DFT results

the gas-phase dissociative electron attachment e⁻ + TaMeCl4 → TaCl4⁻ + CH3 by r2SCAN-D4//ωB97X-D3(BJ) (remark: not checked against measurements; a ground state's spin is unsure) → thermodynamic threshold energy at 0 K 0.56 eV
gas-phase dissociative electron attachment e⁻ + Sn(OH)(dmap) → Sn(dmap) + OH⁻, dmap: 1-dimethylamino-2-propoxo by r2SCAN-D4//ωB97X-D3(BJ) (remark: not checked against measurements) → thermodynamic threshold energy at 0 K 2.45 eV
the gas-phase ion-pair formation e⁻ + NbS2 → NbS⁺ + S⁻ + e⁻ by CCSD(T)//ωB97X-D3(BJ) (remark: not checked against measurements) → thermodynamic threshold energy at 0 K 10.35 eV
gas-phase dissociative electron attachment e⁻ + Ru(Me-amd)2 → Ru(Me-amd)⁻ + Me-amd, Me-amd: N,N'-dimethylacetamidinato by PBE0-D3(BJ)//ωB97X-D3(BJ) (remark: not checked against measurements) → thermodynamic threshold energy at 0 K 3.87 eV
gas-phase electron-impact dissociative ionization C2HCl3 + e⁻ → Cl⁺ + CCl2CH + 2e⁻, parent molecule: trichloroethylene by CCSD(T)//ωB97X-D3(BJ) → thermodynamic threshold energy at 0 K 16.90 eV
e + MnBr(CO)3 → CO + MnBr(CO)2+ + 2e (dissociative ionization, gas phase) by ωB97M-V//ωB97X-D3(BJ) (remark: not checked against measurements; far from the other functionals) → thermodynamic threshold energy at 0 K 7.48 eV
the gas-phase dissociative electron attachment e⁻ + Ta(NEt)H3 → Ta(NEt)H2⁻ + H by CCSD(T)//ωB97X-D3(BJ) (remark: not checked against measurements; a ground state's spin is unsure) → thermodynamic threshold energy at 0 K 2.65 eV
gas-phase dissociative electron attachment e⁻ + Ir(EtCp)(C2H4)2 → Ir(C2H4)2 + EtCp⁻ by PBE0-D3(BJ)//ωB97X-D3(BJ) (remark: not checked against measurements) → thermodynamic threshold energy at 0 K 2.17 eV
gas-phase dissociative electron attachment e⁻ + SnH2(PMe3) → SnH2⁻ + PMe3 by B2GP-PLYP-D3(BJ)//ωB97X-D3(BJ) (remark: not checked against measurements) → thermodynamic threshold energy at 0 K 0.16 eV
the gas-phase dissociative ionization e⁻ + IrF(CO) → Ir(CO)⁺ + F + 2 e⁻ by ωB97M-V//ωB97X-D3(BJ) (remark: not checked against measurements) → thermodynamic threshold energy at 0 K 12.66 eV
gas-phase dissociative electron attachment e⁻ + HfF(NMe2)3 → Hf(NMe2)3 + F⁻ by r2SCAN-D4//ωB97X-D3(BJ) (remark: not checked against measurements) → thermodynamic threshold energy at 0 K 3.76 eV
gas-phase ion-pair formation e⁻ + GeF4(thf) → GeF3(thf)⁺ + F⁻ + e⁻, thf: tetrahydrofuran by r2SCAN-D4//ωB97X-D3(BJ) (remark: not checked against measurements) → thermodynamic threshold energy at 0 K 8.66 eV
dissociative attachment process e + SiH2Br2 → H + SiHBr2⁻ in the gas phase by ωB97M-V//ωB97X-D3(BJ) (remark: not checked against measurements) → thermodynamic threshold energy at 0 K 1.18 eV
dissociative attachment process e + Si2H3 → H + SiH2Si⁻ in the gas phase, parent molecule: disilenyl radical by ωB97M-V//ωB97X-D3(BJ) (remark: not checked against measurements) → thermodynamic threshold energy at 0 K 1.11 eV
the gas-phase dissociative ionization e⁻ + AlF3(thf) → AlF3 + THF⁺ + 2 e⁻, thf: tetrahydrofuran by PBE0-D3(BJ)//ωB97X-D3(BJ) (remark: not checked against measurements) → thermodynamic threshold energy at 0 K 10.68 eV
the gas-phase dissociative electron attachment e⁻ + TaOF3 → TaOF2 + F⁻ by PBE0-D3(BJ)//ωB97X-D3(BJ) (remark: not checked against measurements) → thermodynamic threshold energy at 0 K 3.20 eV